Simulation summary

When the gas-phase reaction ScCl₃(OH₂)⁻ → ScCl₂(OH₂)⁻ + Cl is calculated with ωB97M-V//ωB97X-D3(BJ) (remark: not checked against measurements; spin-contaminated), the dissociation energy at 0 K is 5.40 eV. When the initial uptake of HfI4 after the inhibitor (dimethylamino)trimethylsilane (100 Pa; a layer with a one-molecule gap in each cell wherever it stays) on clean W(110) vs. a-Si₃N₄ bearing 4.3 NH₂/nm² and 4.3 NH/nm² (precursor supplied at 10 Pa) is calculated with transition-state theory on optB88-vdW//r2SCAN+rVV10 (no better than guessing on published processes) (remark: r2SCAN+rVV10 missed its lab check on sticking probabilities; first steps on ideal surfaces, not a film's selectivity; one patch of a glass that a learned potential made; the slab has a lower form; this approach missed its lab check on selectivity; uptake on Si3N4 may be too high; uptake on W(110) may be too high), the log10 of the uptake rate on W(110) over that on Si3N4 (150 °C) is 0.0, the log10 of the uptake rate on W(110) over that on Si3N4 (250 °C) is 0.0 and the log10 of the uptake rate on W(110) over that on Si3N4 (350 °C) is 0.0. When bis(diethylamino)silane adsorbed on a full inhibitor layer of (dimethylamino)trimethylsilane (bound by SiMe3(NMe2) + H* → SiC3H9* + C2H7N; 2.8 per nm²), less one molecule per cell, on a-SiO₂ with an OH site density of 4.1 sites/nm² (in-plane cell area 1.45 nm²) is calculated with transition-state theory on optB88-vdW//r2SCAN+rVV10 (remark: not checked against measurements; one patch of a glass that a learned potential made; the slab has a lower form; with estimated vibrations), the log10 of the rate constant of molecular desorption in s⁻¹ (150 °C) is 8.2, the log10 of the rate constant of molecular desorption in s⁻¹ (250 °C) is 10.3 and the log10 of the rate constant of molecular desorption in s⁻¹ (350 °C) is 11.6. We ran CCSD(T)//ωB97X-D3(BJ) on the gas-phase dissociative electron attachment e⁻ + MoCpCl → MoCl + Cp⁻ (remark: not checked against measurements) and found that its thermochemical threshold energy at 0 K is 2.22 eV. When the gas-phase dissociation SiCl3(OAc)⁺ → SiCl3 + OAc⁺ (rearranged) is calculated with ωB97M-V//ωB97X-D3(BJ) (remark: not checked against measurements), the dissociation energy at 0 K is 2.50 eV. When gaseous WO(NMe2)2 (name: bis(dimethylamido)oxotungsten) is calculated with ωB97M-V//ωB97X-D3(BJ), the ground-state spin multiplicity is 1. We ran optB88-vdW//rev-vdW-DF2 on CH₂CO(ads) → CHCO(ads) + H(ads) on the Ru(101̄5) surface (remark: the same calculation in rev-vdW-DF2 missed its lab check) and found that its activation barrier from the adsorbed reactant is 0.57 eV and its energy of the transition state relative to the gas-phase reactant is -1.72 eV. We ran HSE06 ΔSCF on r2SCAN geometries on an O atom (neighbours Ga at 1.84 Å (which has 4 O), Zn at 2.02 Å (4 O), In at 2.09 Å (6 O)) in amorphous InGaZnO4 of low density (4.75 g/cm³) (defect-free, quenched sample 3) (remark: not checked against measurements; a learned potential made the glass) and found that its core-level O 1s binding-energy shift (relative to its element's mean in the defect-free film) is -0.19 eV. We ran r2SCAN with spin–orbit coupling on CaCu₂Si₂ (space group I4/mmm) (remark: not checked against measurements) and found that its product ρλ of resistivity and mean free path (constant mean free path, along a) is 14.0 ×10⁻¹⁶ Ω m², its product ρλ of resistivity and mean free path (constant mean free path, along c) is 9.87 ×10⁻¹⁶ Ω m² and its product ρλ of resistivity and mean free path (constant mean free path, averaged over directions) is 12.3 ×10⁻¹⁶ Ω m². When the gas-phase reaction HfCl4 + cyclo[OSiH2OSiH2OSiH2OSiH2] → Hf(OSiH2OSiH2OSiH2OSiH2Cl)Cl3 (second reactant: a molecular model of a siloxane ring of four Si; surface modeled: silica) is calculated with ωB97X-D3(BJ), the Hf-Cl distance (reacting bond in the first reactant) is 2.31 Å, the Hf-Cl Mayer bond order (reacting bond in the first reactant) is 1.17, the Hirshfeld charge on the Hf in the first reactant is 0.66 e, the Si-O distance (reacting bond in the second reactant) is 1.63 Å, the Si-O Mayer bond order (reacting bond in the second reactant) is 1.12 and the Hirshfeld charge on the Si at the reaction site in the second reactant is 0.5 e. When Al on In's site with added H near the interface of amorphous Al2O3 on bixbyite In2O3(001) (1.1 Å into the bixbyite In2O3 from interface 1) is calculated with HSE06 hybrid DFT (remark: one site in one model; not checked against measurements), the passivation reaction energy (negative if exothermic) exchanging atoms with H2 molecules (Fermi level at mid-gap of bixbyite In2O3) is -2.54 eV. We ran ωB97X-D3(BJ) on the gas-phase ligand-exchange reaction WOCl₄ + Si₂H₆ → WH(O)Cl₃ + SiH₃SiH₂Cl and found that its W-Cl distance (reacting bond in the first reactant) is 2.28 Å, its W-Cl Mayer bond order (reacting bond in the first reactant) is 1.10, its Hirshfeld charge on the W in the first reactant is 0.69 e, its Si-H distance (reacting bond in the second reactant) is 1.49 Å, its Si-H Mayer bond order (reacting bond in the second reactant) is 0.95 and its Hirshfeld charge on the Si at the reaction site in the second reactant is 0.2 e. When a parallel WSe₂ bilayer whose stacking order changes from AbA BcB to AbA CaC as one layer slides over the other (anion sites in capitals, lowest plane first, at a biaxial strain of -2%) is calculated with rev-vdW-DF2 (remark: not checked against measurements; sensitive to the choice of valence shells), the interlayer binding energy is 22.58 meV/Å², the sliding barrier is 14.91 meV per unit cell, the sliding barrier per area is 1.648 meV/Å² and the peak interlayer shear stress is 446 MPa. When AlN (wurtzite), Mg content 25% and Ta content 12.5% of cation sites ((0001) thin film under +1% biaxial strain, one quasirandom Al₃₀Mg₁₂Ta₆N₄₈ supercell) is calculated with r2SCAN meta-GGA (remark: not checked against measurements), the lattice constant a is 3.254 Å and the lattice constant c is 5.014 Å. When the decomposition of chemisorbed or physisorbed C₂H₂ to surface-bound CHC and H on Al/Ir-terminated IrAl(110) is calculated with r2SCAN+rVV10//rev-vdW-DF2 (remark: not checked against measurements), the reaction energy (each species adsorbed separately) is 0.47 eV. When GaN (wurtzite), Zn content 25% and Hf content 25% of cation sites (zero stress, single Ga₂₄Zn₁₂Hf₁₂N₄₈ SQS, homogeneous polarization switching via the nonpolar h-BN-like phase) is calculated with DFT (PBEsol) (remark: the same calculation in r2SCAN+rVV10 missed its lab check; real films switch at far lower fields), the intrinsic coercive field from the path's steepest slope (forward) is 16.1 MV/cm and the intrinsic coercive field from the path's steepest slope (backward) is 16.9 MV/cm.